Within AM05, TiO (space group P-62m) (+0.75% biaxial strain in the (0001) plane) (remark: doubtful: the average over energy may be far from the value at the Fermi level itself, and can even change the other way) is found to have a mean density of states in a window of roughly ±0.2 eV centred on E$_F$ of 0.165 states/eV per atom.